1. the gas-phase dissociative ionization e⁻ + RuCl3(NH2) → RuCl3 + NH2⁺ + 2 e⁻: PBE0-D3(BJ)//ωB97X-D3(BJ) (remark: not checked against measurements) Eth (thermochemical, 0 K) 13.49 eV
2. the gas-phase dissociative ionization e⁻ + BHBr2 → BHBr + Br⁺ + 2 e⁻: CCSD(T)//ωB97X-D3(BJ) (remark: not checked against measurements) Eth (thermochemical, 0 K) 16.03 eV
3. gas-phase dissociative ionization e⁻ + InBr3(OMe2) → InBr3⁺ + Me2O + 2 e⁻: PBE0-D3(BJ)//ωB97X-D3(BJ) (remark: not checked against measurements) Eth (thermochemical, 0 K) 10.91 eV
4. the gas-phase dissociative ionization e⁻ + Mn(CO)5 → Mn(CO)4⁺ + CO + 2 e⁻: B2GP-PLYP-D3(BJ)//ωB97X-D3(BJ) (remark: not checked against measurements; a ground state's spin is unsure) Eth (thermochemical, 0 K) 10.51 eV
5. the gas-phase dissociative electron attachment e⁻ + Si(SiMe3)Cl2 → Si(SiMe3)Cl⁻ + Cl: CCSD(T)//ωB97X-D3(BJ) (remark: not checked against measurements) Eth (thermochemical, 0 K) 2.16 eV
6. gas-phase dissociative ionization e⁻ + SiEtCl2 → SiCl2⁺ + C2H5 + 2 e⁻: CCSD(T)//ωB97X-D3(BJ) (remark: not checked against measurements) Eth (thermochemical, 0 K) 11.50 eV
7. dipolar dissociation (DD) channel e⁻ + SiH2I → I⁻ + [SiH2]⁺ + e⁻ (gas phase): CCSD(T)//ωB97X-D3(BJ) (remark: not checked against measurements) Eth (thermochemical, 0 K) 8.35 eV
8. gas-phase dissociative ionization e⁻ + BMe2(PH3) → BMe(PH3) + CH3⁺ + 2 e⁻: B2GP-PLYP-D3(BJ)//ωB97X-D3(BJ) (remark: not checked against measurements; a ground state's spin is unsure) Eth (thermochemical, 0 K) 13.65 eV
9. electron-induced ion-pair dissociation of gaseous SiH2(OSiH3) into the SiH2⁻ anion and a rearranged SiH3O⁺ cation: CCSD(T)//ωB97X-D3(BJ) (remark: not checked against measurements) Eth (thermochemical, 0 K) 9.58 eV
10. gas-phase dissociative ionization e⁻ + iPrCpH → iPrCp + H⁺ + 2 e⁻, parent molecule: 1-isopropylcyclopentadiene: CCSD(T)//ωB97X-D3(BJ) Eth (thermochemical, 0 K) 17.06 eV
11. gas-phase dissociative electron attachment e⁻ + InMe → In + CH3⁻: B2GP-PLYP-D3(BJ)//ωB97X-D3(BJ) (remark: not checked against measurements) Eth (thermochemical, 0 K) 2.22 eV
12. gas-phase ion-pair formation e⁻ + SiEtF → SiF⁻ + C2H5⁺ + e⁻: ωB97M-V//ωB97X-D3(BJ) (remark: not checked against measurements) Eth (thermochemical, 0 K) 10.33 eV
13. gas-phase dissociative ionization e⁻ + TiCl4(NMe3) → TiCl3(NMe3) + Cl⁺ + 2 e⁻: ωB97M-V//ωB97X-D3(BJ) (remark: not checked against measurements) Eth (thermochemical, 0 K) 15.76 eV
14. gas-phase dissociative ionization e⁻ + Bi(OtBu)3 → Bi(OtBu)2 + OtBu⁺ (rearranged) + 2 e⁻: B2GP-PLYP-D3(BJ)//ωB97X-D3(BJ) (remark: not checked against measurements) Eth (thermochemical, 0 K) 8.75 eV
15. polar dissociation of an isolated BH(OH)2 molecule to BH(OH)⁺ and OH⁻ by electron impact: PBE0-D3(BJ)//ωB97X-D3(BJ) (remark: not checked against measurements) Eth (thermochemical, 0 K) 11.71 eV
16. dissociative electron ionisation of an isolated CoF(NH2) molecule giving neutral Co(NH2), F⁺ and 2 outgoing electrons: CCSD(T)//ωB97X-D3(BJ) (remark: not checked against measurements) Eth (thermochemical, 0 K) 22.90 eV
17. the gas-phase ion-pair formation e⁻ + c-C4H7F → C4H7⁺ (SMILES [CH]1CCC1) + F⁻ + e⁻, parent molecule: fluorocyclobutane: r2SCAN-D4//ωB97X-D3(BJ) (remark: not checked against measurements) Eth (thermochemical, 0 K) 8.51 eV
18. the gas-phase dissociative ionization e⁻ + RhCl3 → RhCl2 + Cl⁺ + 2 e⁻: B2GP-PLYP-D3(BJ)//ωB97X-D3(BJ) (remark: not checked against measurements; a ground state's spin is unsure) Eth (thermochemical, 0 K) 15.13 eV
19. the gas-phase dissociative ionization e⁻ + InH(OMe) → In(OMe) + H⁺ + 2 e⁻: B2GP-PLYP-D3(BJ)//ωB97X-D3(BJ) (remark: not checked against measurements) Eth (thermochemical, 0 K) 14.30 eV
20. Cl⁻ production by DEA to gas-phase MoOCl(OH) with MoO(OH) as the neutral fragment: r2SCAN-D4//ωB97X-D3(BJ) (remark: not checked against measurements) Eth (thermochemical, 0 K) 0.79 eV
21. gas-phase dissociative electron attachment e⁻ + W(OMe) → W + OCH3⁻: PBE0-D3(BJ)//ωB97X-D3(BJ) (remark: not checked against measurements; includes a large, rough spin-orbit shift; a ground state's spin is unsure) Eth (thermochemical, 0 K) 2.17 eV
22. gas-phase dissociative electron attachment e⁻ + ZnMe2(NH3) → ZnMe(NH3) + CH3⁻: PBE0-D3(BJ)//ωB97X-D3(BJ) (remark: not checked against measurements) Eth (thermochemical, 0 K) 3.14 eV
23. gas-phase DEA reaction BiOCl + e⁻ → BiCl⁻ + O: ωB97M-V//ωB97X-D3(BJ) (remark: not checked against measurements) Eth (thermochemical, 0 K) 1.53 eV
24. gas-phase dissociative ionization e⁻ + ZnMe(NMe2) → ZnMe + NMe2⁺ + 2 e⁻: PBE0-D3(BJ)//ωB97X-D3(BJ) (remark: not checked against measurements; a ground state's spin is unsure; the ion is taken intact, though it has a lower isomer) Eth (thermochemical, 0 K) 11.49 eV